First-principles data

Ca2Zn3In (Cm), Ga_In, on 1 of 4 sublattice sites by HSE06 hybrid DFT -> substitution energy -0.1 eV
SrPd2GaSi(100) slab (P4/nmm), film thickness 4.3 Å by r2SCAN meta-GGA -> work function 3.4 eV
RuCu3Al8 (Pm-3m), Cd_Al, on 1 of 32 sublattice sites by DFT (PBEsol) -> substitution energy 1.0 eV
TlHBr2 (I4/mcm), (100) surface, 11.0 Å film by SevenNet-0 (machine-learned potential) (remark: doubtful: the reference from which the result counts may be unsound) -> surface energy 0.0 J/m2
Ti2TaAlIr4Co8 (Fmm2) by r2SCAN meta-GGA (remark: doubtful: it includes the strain energy of another functional's geometry) -> energy of mixing from TiTaIr2Co4 and TiAlIr2Co4 in the Pmm2 structure 8.394 meV/atom
CsHBr2 (I4/mcm) by HSE06 hybrid DFT -> elastic constant C44 3.92 GPa, Poisson's ratio (Hill average) 0.293, longitudinal speed of sound in a polycrystal 2.112 km/s, transverse speed of sound in a polycrystal 1.142 km/s, elastic Debye temperature 114.9 K
U2S3OCl4 (R3m) by MACE-MPA-0+D3(BJ) (machine-learned potential) -> bulk modulus 21 GPa
Ni3Fe(110) slab (P4/mmm), film thickness 5.2 Å by HSE06 hybrid DFT (remark: doubtful: it includes the strain energy of another functional's geometry) -> surface energy 1.7 J/m2